W substituting for Cd in cinnabar CdTe (P3121) (1 in 12) was studied in hybrid DFT (HSE06), where its theoretical widest gap near the Fermi level equals 0.319 eV, its theoretical gap between filled and empty levels equals 0.319 eV, its net spin moment of the cell equals 2 μB and its largest spin moment on one atom equals 1.643 μB. When undoped CdTe (F-43m) is measured, the band gap is 1.5 eV (bulk). Within HSE03, the (11-20) surface of PtNi2Si4 (R-3m) (9.2 Å film) (remark: doubtful) is found to have a density of states within about 0.2 eV of the Fermi level of 0.257 states/eV per atom. Within HSE12s, a neutral In vacancy (site 1 of 4) in MgY2In9 (P4/mmm) (24-atom cell) is found to have a density of states within about 0.4 eV of the Fermi level of 0.393 states/eV per atom. Within DFT (PBEsol), BaSrAl4O8 (Imm2) is found to have a formation energy of -3.10 eV/atom. Within rVV10, LiTlCl4 (C2/m) is found to have a formation energy of -1.24 eV/atom. Nb₂Pt₂S₇Br (No. 8) (two widely spaced dopants) was studied in TPSS (remark: doubtful: the average over energy may be far from the value at the Fermi level itself, and can even change the other way), where its density of states within about 0.4 eV of the Fermi level equals 0.374 states/eV per atom. Within PET-OMat-S (machine-learned potential), Ge₁₄Sb₂Se₁₉ (No. 1) (mid pair) (remark: doubtful: it includes the strain energy of another functional's geometry) is found to have an interaction energy of the pair (negative for attraction) of 0.188 eV. A (001) film of ScGaAl (about 8 Å thick (on the ordered crystal's own axes), with Cd for the outermost Ga) was studied in PBEsol+SOC, where its work function equals 3.69 eV. Within hybrid DFT (HSE06), the LaZnSi (11-20) surface (No. 194) (d_slab = 4.2 Å) is found to have a work function of 3.14 eV. Within HSE03, Co₂AsTe₂ (No. 194) is found to have a theoretical band gap of 0.00 eV. The neutral point defect Cuᵢ in MgGa₂HfO₆ (No. 146) (40-atom cell, chemical potentials of the pure elements) was studied in MS-PBEl (remark: doubtful: it includes the strain energy of another functional's geometry), where its formation energy equals 5.67 eV. the Y₂ScGa₆ (10-10) surface (No. 191) (d_slab = 19.0 Å) was studied in DFT (LDA), where its theoretical band gap equals 0.00 eV. The point defect Ga(Ge) in BaSrPtGe (No. 160) (sublattice concentration 1/7) was studied in optB88-vdW, where its substitution energy equals 0.08 eV. Within hybrid DFT (HSE06), the Pb₃CdSnTe₅ (010) surface (No. 8) (d_slab = 9.0 Å) is found to have a mean distance to the nearest neighbour of 2.954 Å, a distance between the film's outermost nuclei of 7.568 Å and a shortest distance between two atoms of 2.838 Å. A neutral B vacancy (next to 6 Ir) in Pu2Ir3Rh3B4 (P6/mmm) (24-atom cell) was studied in DFT (r2SCAN), where its density of states within about 0.4 eV of the Fermi level equals 0.628 states/eV per atom, its spin polarisation near the Fermi level equals 61.40 %, its net spin moment of the cell equals 21.24 μB and its largest spin moment on one atom equals 5.366 μB. Within DFT (PBEsol), AcLaTl₂Te₃Se (No. 6) is found to have a hole mass (harmonic mean over directions) of 0.265 m_e, a shear modulus (Hill average) of 16.82 GPa, a Young's modulus (Hill average) of 42.61 GPa, a highest zone-centre vibration of the computed cell of 133.3 cm⁻¹, an energy of mixing from AcLaTl2Se4 and AcLaTl2Te4 in the P2/m structure of 8.265 meV/atom and a Poisson's ratio (Hill average) of 0.266.